Computed values

Formula  Symmetry  System  Theory  Remark  Result
Nb₂V₂PdIn  Cmm2  -  r2SCAN meta-GGA  -  d_max from Pd to its first coordination shell 3.368 angstrom
PdAu₂  C2/m  under uniaxial strain of -3.6% in the [010] direction  r2SCAN meta-GGA  -  d_max from Pd to its first coordination shell 2.949 angstrom; average transverse strain 1.665 %
PdCuAuIn  Pmmm  -  r2SCAN meta-GGA  -  d_max from Pd to its first coordination shell 2.884 angstrom
C22H18Cl2N2Pd  P-1  at 4 GPa  r2SCAN+D3(BJ)  -  d_max from Pd to its first coordination shell 2.004 angstrom; volumetric strain -15.44 %
MnPdSeS₃  Cm  under uniaxial strain of +1.6% in the [010] direction  r2SCAN+rVV10  -  d_max from Pd to its first coordination shell 2.496 angstrom; average transverse strain -0.880 %
MnP-type palladium monogermanide  -  at p = 2.5 GPa  r2SCAN meta-GGA  -  d_max from Pd to its first coordination shell 2.964 angstrom; volumetric strain -1.710 %
MnPd5  Amm2  -0.75% uniaxial strain along [100]  DFT (PBEsol)  -  d_max from Pd to its first coordination shell 2.752 angstrom; average transverse strain 0.259 %
PtPdV6Si4  Pm  -1% uniaxial strain along [010]  r2SCAN meta-GGA  -  d_max from Pd to its first coordination shell 2.962 angstrom; average transverse strain 0.494 %
Ba₂RhPdSn₄  Amm2  ε_biax = -3% in the (100) plane  r2SCAN meta-GGA  -  d_max from Pd to its first coordination shell 2.804 angstrom; strain component in the direction normal to (100) 3.326 %
Pd₂Cu₂Sn  C2/m  ε_biax = +1% in the (001) plane  r2SCAN meta-GGA  -  d_max from Pd to its first coordination shell 2.906 angstrom; strain component in the direction normal to (001) -1.790 %
MnFe₈Pd₂Ni  Pmm2  under uniaxial strain of -1.2% in the [001] direction  DFT (PBEsol)  doubtful  d_max from Pd to its first coordination shell 2.604 angstrom; average transverse strain 0.454 %
Fe₃Co₄Pd  Pm  ε_biax = +1.5% in the (001) plane  DFT (PBEsol)  -  d_max from Pd to its first coordination shell 3.029 angstrom; strain component in the direction normal to (001) -2.265 %
Pd₄AuCuSn₄  Pm  under uniaxial strain of +2.4% in the [010] direction  r2SCAN meta-GGA  -  d_max from Pd to its first coordination shell 3.077 angstrom; average transverse strain -0.804 %
Mn₂CoPt₂Pd₃  Amm2  -  DFT (PBEsol)  -  d_max from Pd to its first coordination shell 2.761 angstrom
HfPdNi₂Si₄  Pm  under uniaxial strain of -2.4% in the [001] direction  DFT (PBEsol)  -  d_max from Pd to its first coordination shell 3.066 angstrom; average transverse strain 0.922 %
VFe2Pd6  Fmmm  -3% uniaxial strain along [001]  DFT (PBEsol)  doubtful  d_max from Pd to its first coordination shell 2.847 angstrom; average transverse strain 1.202 %
Pd8SbP2  C2/m  +1.5% biaxial strain in the (100) plane  r2SCAN meta-GGA  -  d_max from Pd to its first coordination shell 2.504 angstrom; strain component in the direction normal to (100) -1.504 %
PdSn₃  Pmmn  ε_biax = -0.5% in the (001) plane  r2SCAN meta-GGA  -  d_max from Pd to its first coordination shell 2.802 angstrom; strain component in the direction normal to (001) 0.512 %
Co₂Pd₂Cu₃  Imm2  -  DFT (PBEsol)  -  d_max from Pd to its first coordination shell 2.617 angstrom
Sc₂PdSi₂  C2/m  under uniaxial strain of +2.4% in the [001] direction  r2SCAN meta-GGA  -  d_max from Pd to its first coordination shell 2.579 angstrom; average transverse strain -0.547 %
Pd₃Co₂In₂  C2/m  ε_biax = -3% in the (100) plane  DFT (PBEsol)  -  d_max from Pd to its first coordination shell 2.965 angstrom; strain component in the direction normal to (100) 4.114 %
BaPdAgBiSb  Pma2  at p = 1.5 GPa  r2SCAN meta-GGA  -  d_max from Pd to its first coordination shell 2.822 angstrom; volumetric strain -2.230 %
Mg₂PtPd₃  Cmmm  ε_biax = +2.25% in the (001) plane  r2SCAN meta-GGA  -  d_max from Pd to its first coordination shell 2.953 angstrom; strain component in the direction normal to (001) -3.492 %
C₆H₁₂N₂PdS₄  P1̄  -  HSE06+D3  -  d_max from Pd to its first coordination shell 2.329 angstrom
HfTi₂PdNi₃P₄  Pm  ε_biax = -2% in the (001) plane  r2SCAN meta-GGA  -  d_max from Pd to its first coordination shell 3.015 angstrom; strain component in the direction normal to (001) 1.556 %
Pd₈Sn₃Pb  Pm  under uniaxial strain of -1% in the [100] direction  r2SCAN meta-GGA  -  d_max from Pd to its first coordination shell 3.257 angstrom
Mn₂Ni₄PtPd  Pmmm  ε_biax = +1.5% in the (001) plane  r2SCAN meta-GGA  -  d_max from Pd to its first coordination shell 2.644 angstrom; strain component in the direction normal to (001) -1.658 %
Pd3Si4  C2/m  +2% biaxial strain in the (100) plane  r2SCAN meta-GGA  -  d_max from Pd to its first coordination shell 2.748 angstrom; strain component in the direction normal to (100) -2.099 %
TiPd₂Ag₄  C2/m  under uniaxial strain of -0.5% in the [010] direction  r2SCAN meta-GGA  -  d_max from Pd to its first coordination shell 3.151 angstrom
Pd₁₀SeS₇  P1  under uniaxial strain of +2% in the [010] direction  r2SCAN meta-GGA  -  d_max from Pd to its first coordination shell 2.735 angstrom; average transverse strain -0.828 %
Pd₅Bi  Cmme  under uniaxial strain of +1.5% in the [100] direction  r2SCAN meta-GGA  -  d_max from Pd to its first coordination shell 3.031 angstrom; average transverse strain -0.586 %
PdSn₄  Ccce  -  r2SCAN meta-GGA  -  d_max from Pd to its first coordination shell 2.816 angstrom